DFT results

compound, symmetry, system, experiment, theory, result
AlSc2Y3N6, P3m1, "Ti substituting for Sc (site 2 of 2), sublattice concentration 1/6", -, DFT (PBE), lattice constant a 3.282 Å; lattice constant c 16.00 Å; mean distance from the doped site to its 6 nearest neighbours 2.206 Å; change in volume per atom -1.362 %
ZrO2, P42/nmc, -, "a = 5.11 Å (tetragonal, face-centred fluorite-type cell)", DFT-LDA, lattice constant a 3.559 Å; lattice constant c 5.113 Å
manganese antimonide, -, "(11-20)-cut slab, ≈8-Å-thick layer", -, DFT (PBEsol), lattice constant a 5.447 Å; lattice constant b 6.912 Å; mean distance to the nearest neighbour 2.651 Å; height between the outermost atoms 6.202 Å
GaIn3Se3S, P3m1, with -3% equibiaxial strain parallel to (0001) in the ordered crystal's frame, -, PBE+D3(BJ), lattice constant a 3.811 Å; lattice constant c 16.68 Å
antimony selenide, -, two-dimensional structure, -, DFT (PBE), lattice constant a 4.037 Å; lattice constant b 10.48 Å; height between the outermost atoms 5.872 Å
copper indium oxide, P3m1, -, -, DFT (PBEsol), lattice constant a 3.429 Å; lattice constant c 5.350 Å; density 6.411 g/cm³; mean distance to the nearest neighbour 2.060 Å; shortest distance between two atoms 2.002 Å
SnGe2N4, Imma, "Si substituting for N (next to 3 Ge and 1 Sn), 1 in 16", -, DFT (PBEsol), lattice constant a 6.005 Å; lattice constant b 6.208 Å; lattice constant c 8.917 Å; mean distance from the doped site to its 4 nearest neighbours 2.111 Å; change in volume per atom 7.269 %
cubic perovskite barium zirconate, -, "Al substituting for Zr, sublattice concentration 1/8", -, DFT (PBEsol), lattice constant a 4.161 Å; mean distance from the doped site to its 6 nearest neighbours 2.011 Å; change in volume per atom -2.087 %
SnTa3, Pm-3n, "Ti substituting for Ta, sublattice concentration 1/24", -, DFT (PBE), lattice constant a 5.318 Å; mean distance from the doped site to its 14 nearest neighbours 3.094 Å; change in volume per atom -0.165 %
SnPbSc2O6, R3, -, -, DFT (PBEsol), lattice constant a 5.527 Å; lattice constant c 14.65 Å
rhodium trifluoride, R-3c, -, "a = 4.875, c = 13.58 Å (VF3 type)", DFT (PBE), lattice constant a 4.998 Å; lattice constant c 13.77 Å
SnSi2O6, C222, -, -, DFT (PBEsol), lattice constant a 5.213 Å; lattice constant b 9.537 Å; lattice constant c 5.867 Å; density 3.084 g/cm³; mean distance to the nearest neighbour 1.652 Å; mean distance from Sn to its 4 nearest neighbours 1.927 Å
NbHf2N3, Immm, -, -, DFT (PBEsol), lattice constant a 3.151 Å; lattice constant b 4.440 Å; lattice constant c 9.489 Å
tungsten, -, "substitutional Nb, 12.5% Nb substitution", -, r2SCAN meta-GGA, lattice constant a 3.183 Å; mean distance from the doped site to its 8 nearest neighbours 2.757 Å; change in volume per atom 1.388 %
ZrSiC2, P3m1, "Ga substituting for Si (site 1 of 3), 11.1% Ga substitution", -, DFT (PBE), lattice constant a 3.345 Å; lattice constant c 16.82 Å; mean distance from the doped site to its 4 nearest neighbours 2.145 Å; change in volume per atom 1.164 %
NiFeSi4, R-3m, "Cr substituting for Fe, sublattice concentration 1/4", -, DFT (PBE), lattice constant a 3.795 Å; lattice constant c 19.10 Å; mean distance from the doped site to its 8 nearest neighbours 2.410 Å; change in volume per atom 1.202 %